Relaxed structures from a DFT study of perovskite GdScO3; (111) film at 0% biaxial strain

They can include metastable forms, forms that only their symmetry keeps from distorting, and reference structures, such as a clean host or a free molecule. Many lattices were held, and may come from another functional. Learned potentials proposed many of the starting structures, and made any amorphous part.

A crystal, started in the perovskite structure (GdScO3), loosely relaxed in PBEsol while clamped as a (111) film:
{"group": "R3c", "cell": {"a": 5.571, "c": 14.2}, "sites": [["Gd", "6a", 0, 0, 0.0348], ["O", "18b", 0.0661, 0.355, 0.824], ["Sc", "6a", 0, 0, 0.2572]]}

A crystal, started in the perovskite structure (GdScO3), relaxed in PBEsol while clamped as a (111) film:
{"group": "P2_1/c", "cell": {"a": 7.814, "b": 5.571, "c": 5.672, "beta": 90.08}, "sites": [["Gd", "4e", 0.2499, 0.0156, 0.4417], ["O", "4e", 0.0643, 0.1955, 0.695], ["O", "4e", 0.25, 0.6257, 0.5524], ["O", "4e", 0.4356, 0.1956, 0.695], ["Sc", "2a", 0, 0, 0], ["Sc", "2b", 0.5, 0, 0]]}

A crystal, started in the perovskite structure (GdScO3), relaxed in r2SCAN+rVV10 while clamped as a (111) film:
{"group": "P2_1/c", "cell": {"a": 7.831, "b": 5.585, "c": 5.689, "beta": 90.07}, "sites": [["Gd", "4e", 0.2499, 0.0141, 0.4425], ["O", "4e", 0.0632, 0.1939, 0.694], ["O", "4e", 0.25, 0.6243, 0.5516], ["O", "4e", 0.4368, 0.194, 0.6939], ["Sc", "2a", 0, 0, 0], ["Sc", "2b", 0.5, 0, 0]]}

A crystal, started in the perovskite structure (GdScO3), relaxed in LDA while clamped as a (111) film:
{"group": "P2_1/c", "cell": {"a": 7.734, "b": 5.521, "c": 5.629, "beta": 90.04}, "sites": [["Gd", "4e", 0.25, 0.0158, 0.4403], ["O", "4e", 0.0641, 0.1956, 0.6953], ["O", "4e", 0.25, 0.6255, 0.5513], ["O", "4e", 0.4359, 0.1957, 0.6953], ["Sc", "2a", 0, 0, 0], ["Sc", "2b", 0.5, 0, 0]]}
